Formula  System  Theory  Electron affinity χ [eV]
ordered MoSe1.6Te0.4  two-dimensional structure  r²SCAN  3.98